Simulation summary

[r²SCAN] Co2Hf3Ge4 in C2/m: ΔH_f = -0.5 eV/atom
[TM] HfCo2Ga in P63/mmc (remark: doubtful: it includes the strain energy of another functional's geometry): ΔH_f = -0.4 eV/atom
[LDA] CsSbF4 in C2 (remark: doubtful: it relaxed to a cell whose proportions differ from the given one's by over 8%): ΔH_f = -2.6 eV/atom
[vdW-DF-cx] Au6InBi5 in R32 (remark: doubtful: it includes the strain energy of another functional's geometry): ΔH_f = -0.1 eV/atom
[r²SCAN] La2AgAuGa4 in Amm2: ΔH_f = -0.6 eV/atom
[MACE-MPA-0 (machine-learned potential)] AgCu9 in Pmmm: ΔH_f = 0.0 eV/atom
[HSE] marcasite-type RuN2: ΔH_f = 0.3 eV/atom
[GGA-PBEsol] In3AlAs4 in P3m1: ΔH_f = -0.2 eV/atom
[PET-OMAD-S (machine-learned potential)] K3Na3Cd3Sn2PbS12 in C2: ΔH_f = -0.8 eV/atom
[r²SCAN] Ta5Rh in Cmmm: ΔH_f = -0.2 eV/atom
[PET-OMAD-S (machine-learned potential)] Hf4ZrC2N3 in C2/m: ΔH_f = -1.6 eV/atom
[MACE-MPA-0 (machine-learned potential)] CaPtAl in Pbcm: ΔH_f = -1.0 eV/atom